L12 TaIr3 (Pm-3m), (311) surface, 4.7 Å film by MACE-MPA-0 (machine-learned potential) => surface energy 3.0 J/m2
CaZnGa3 (I-4m2), (100) surface, 8.3 Å film by r2SCAN+D4 => surface energy 1.1 J/m2
tetragonal NbRhAu (I4mm), (110) slab, d_slab = 9.5 Å by r2SCAN+SOC => surface energy 1.6 J/m2
monoclinic Ca2CuGe2 (C2/m), (010) slab, d_slab = 8.6 Å by SOGGA (remark: doubtful: it includes the strain energy of another functional's geometry) => surface energy 1.2 J/m2
ScPd2Ga (P63/mmc), (10-10) surface, 11.1 Å film by PET-OMat-S (machine-learned potential) => surface energy 1.5 J/m2
tetragonal Ti2PtNi2 (P4/mbm), (100) slab, d_slab = 13.4 Å by LDA (remark: doubtful: it includes the strain energy of another functional's geometry) => surface energy 2.7 J/m2
monoclinic Fe2Pt2PdNi (Cm), (010) slab, d_slab = 3.8 Å by SevenNet-l3i5 (machine-learned potential) => surface energy 1.3 J/m2
monoclinic BaI2O6 (C2/c), (110) slab, d_slab = 12.3 Å by SevenNet-l3i5 (machine-learned potential) => surface energy 0.2 J/m2
tetragonal Mg4PdAl (I422), (100) slab, d_slab = 10.1 Å by MACE-MPA-0 (machine-learned potential) => surface energy 0.9 J/m2
MgLaNiAl (Cmc21), (110) surface, 11.9 Å film by r2SCAN+rVV10 => surface energy 1.4 J/m2
WCu4Al3 (P4/mmm), (110) surface, 9.7 Å film by HSE06 (remark: doubtful: it includes the strain energy of another functional's geometry) => surface energy 1.3 J/m2
orthorhombic Ca6Mg5Al (Immm), (100) slab, d_slab = 8.2 Å by HSE06 (remark: doubtful: it includes the strain energy of another functional's geometry) => surface energy 0.6 J/m2
trigonal BaMnPtO6 (P312), (11-20) slab, d_slab = 5.1 Å by r²SCAN => surface energy 0.9 J/m2
cubic Ti3Zn2N (P4_132), (001) slab, d_slab = 6.8 Å by HISS (remark: doubtful: it includes the strain energy of another functional's geometry) => surface energy 2.2 J/m2
orthorhombic CoNiSi (Pnma), (110) slab, d_slab = 5.9 Å by PBEsol => surface energy 2.6 J/m2
MgHf2In3 (Cmmm), (100) surface, 8.3 Å film by BEEF-vdW (remark: doubtful: it includes the strain energy of another functional's geometry) => surface energy 1.4 J/m2
tetragonal Mn2Pd3 (I4/mmm), (001) slab, d_slab = 15.5 Å by r2SCAN+rVV10 (remark: not the ground state) => surface energy 1.8 J/m2
orthorhombic Ti3PdAl2 (Cmmm), (100) slab, d_slab = 3.8 Å by r²SCAN => surface energy 1.9 J/m2
β-Na2ThF6, (10-10) slab, d_slab = 10.4 Å by PET-MAD-S 1.6+D3(BJ) (machine-learned potential) => surface energy 0.5 J/m2
monoclinic InGa2P3 (C2), (100) slab, d_slab = 17.7 Å by PBEsol+D3(BJ) (remark: doubtful: it includes the strain energy of another functional's geometry) => surface energy 1.1 J/m2
Co3Cu4 (R3m), (11-20) surface, 5.0 Å film by PBEsol => surface energy 2.3 J/m2
trigonal MgZn2P2 (P-3m1), (11-20) slab, d_slab = 9.8 Å by HSE06 => surface energy 0.8 J/m2
orthorhombic Ag3SeF2 (Immm), (010) slab, d_slab = 10.3 Å by LDA => surface energy 0.4 J/m2
trigonal Pt2Ga2Al (P-3m1), (10-10) slab, d_slab = 11.0 Å by PET-OMAD-S (machine-learned potential) => surface energy 1.6 J/m2